Crystal & Space group & Case & Theory & Remark & Result \\
\hline
Fe5Ti4V (101) surface & P4/mmm, tetragonal & d_slab = 11.4 Å & DFT-r2SCAN & doubtful & density of states within about 0.2 eV of the Fermi energy 0.639 states/eV per atom; spin polarization near the Fermi level -9.67 %; highest spin magnetic moment among all atomic sites 3.023 μ_B \\
AsTa3 (100) surface & I-4, tetragonal & d_slab = 12.9 Å & r²SCAN+SOC & - & density of states within about 0.2 eV of the Fermi energy 0.627 states/eV per atom \\
Nb2Se3 & P3m1 & sheet, 3 layers & HSE06+D3(BJ) & - & density of states within about 0.2 eV of the Fermi energy 0.363 states/eV per atom \\
L1₂-ordered AgPd3 & - & - & r²SCAN+SOC & - & density of states within about 0.2 eV of the Fermi energy 0.999 states/eV per atom \\
ordered W0.5Mo0.5Si (110) surface & P4mm, tetragonal & d_slab = 6.7 Å & DFT-HSE06 & doubtful & density of states within about 0.2 eV of the Fermi energy 0.420 states/eV per atom \\
CaGe2MnPd (100) surface & I-4m2, tetragonal & d_slab = 4.1 Å & PBEsol+SOC & - & density of states within about 0.2 eV of the Fermi energy 0.616 states/eV per atom; highest spin magnetic moment among all atomic sites 3.792 μ_B; maximum magnitude of the site-projected orbital moment 0.010 μ_B \\
PtRh3 & I4/mmm, tetragonal & - & DFT-HSE06 & - & density of states within about 0.2 eV of the Fermi energy 0.985 states/eV per atom; mean Fermi velocity ⟨vF⟩ 5.405 10⁵ m/s \\
TiSnS2Se2 & Imm2 & (110) surface, 5.1 Å film & DFT-r2SCAN & - & density of states within about 0.2 eV of the Fermi energy 0.250 states/eV per atom \\
Sc2Pt5Zn & Pbam & (100) surface, 5.6 Å film & DFT-r2SCAN & - & density of states within about 0.2 eV of the Fermi energy 0.392 states/eV per atom \\
CaPPt3 (100) surface & I4mm, tetragonal & d_slab = 8.0 Å & DFT-HSE06 & - & density of states within about 0.2 eV of the Fermi energy 0.303 states/eV per atom \\
AuZn (001) surface & P2_13, cubic & d_slab = 10.0 Å & DFT-HSE06 & - & density of states within about 0.2 eV of the Fermi energy 0.259 states/eV per atom \\
AlRu2Sc3 (110) surface & P4/mmm, tetragonal & d_slab = 4.6 Å & DFT-HSE06 & doubtful & density of states within about 0.2 eV of the Fermi energy 0.419 states/eV per atom \\
MnCu2Ga & Fm-3m & (110) surface, 6.2 Å film & BEEF-vdW & - & density of states within about 0.2 eV of the Fermi energy 0.439 states/eV per atom; highest spin magnetic moment among all atomic sites 3.796 μ_B \\
LaTaSi3 & P63/mmc & - & DFT-PBEsol & - & density of states within about 0.2 eV of the Fermi energy 0.436 states/eV per atom; polycrystalline shear modulus in the Voigt-Reuss-Hill approximation 85.94 GPa; VRH-averaged elastic modulus E 211.0 GPa; elastic constant C11 252.2 GPa; elastic constant C12 82.63 GPa; elastic constant C13 65.92 GPa \\
Au2CaIn2 & - & slab model of the (100) surface, roughly 9 angstroms thick, using the ordered phase's crystallographic axes, outermost indium atoms replaced by silicon & DFT-HSE06 & - & density of states within about 0.2 eV of the Fermi energy 0.438 states/eV per atom \\
AlSb (010) surface & Cm, monoclinic & d_slab = 6.4 Å & WC & doubtful & density of states within about 0.2 eV of the Fermi energy 0.250 states/eV per atom \\
CuGaU & P6_3/mmc, hexagonal & - & DFT (LDA) & - & density of states within about 0.2 eV of the Fermi energy 1.520 states/eV per atom; spin polarization near the Fermi level 36.96 %; highest spin magnetic moment among all atomic sites 1.821 μ_B \\
B4Ti3 (010) surface & Immm, orthorhombic & d_slab = 4.8 Å & DFT-r2SCAN & - & density of states within about 0.2 eV of the Fermi energy 0.631 states/eV per atom \\
MoNiCu & P-6m2 & - & DFT-PBEsol & - & density of states within about 0.2 eV of the Fermi energy 0.405 states/eV per atom; mean Fermi velocity ⟨vF⟩ 4.430 10⁵ m/s; polycrystalline shear modulus in the Voigt-Reuss-Hill approximation 110.5 GPa; VRH-averaged elastic modulus E 287.5 GPa; elastic constant C11 414.5 GPa; elastic constant C12 170.8 GPa \\
ordered Hf0.5Zr0.5Ag & - & slab model of the (110) surface, thickness ~7 Å, Lu replacing the outermost Zr atoms & DFT-PBEsol & - & density of states within about 0.2 eV of the Fermi energy 0.848 states/eV per atom \\
Nb4PdTa5 & P4/mmm, tetragonal & - & DFT-r2SCAN & - & density of states within about 0.2 eV of the Fermi energy 1.047 states/eV per atom \\
AlLaZn & C2/m, monoclinic & - & DFT-r2SCAN & - & density of states within about 0.2 eV of the Fermi energy 0.414 states/eV per atom \\
PdYZn (10-10) surface & P-62m, hexagonal & d_slab = 18.7 Å & DFT-PBEsol & - & density of states within about 0.2 eV of the Fermi energy 0.717 states/eV per atom \\
PTeY2 & R-3m, rhombohedral & - & r²SCAN+SOC & - & density of states within about 0.2 eV of the Fermi energy 0.369 states/eV per atom; mean Fermi velocity ⟨vF⟩ 5.945 10⁵ m/s \\